According to PBEsol, Bi on the Se site in trigonal ordered CdS0.5Se0.5 in P3m1 (sublattice concentration 1/9) (remark: doubtful) has a net spin magnetization integrated over the cell of 0.986 μB. According to LDA, a neutral Zn vacancy in Mg2ZnO3 in P-3m1 (under +3% of biaxial strain in the (0001) plane ({111} on the underlying cubic axes), 24-atom cell) has a net spin magnetization integrated over the cell of 1.994 μB and a maximum atom-resolved spin moment of 0.191 μB. According to PBE, vanadium on the Sn site (site 2 of 2) in hexagonal tin monocarbide in P6_3mc (6.25% V doping, +0.8% biaxial strain in the (0001) plane) has a net spin magnetization integrated over the cell of 1 μB and a maximum atom-resolved spin moment of 1.108 μB. At the PBE level, vanadium on the Ti site in rhombohedral strontium titanium oxide in R3m (x_V = 14.3%) (remark: doubtful) shows a net spin magnetization integrated over the cell of 1 μB.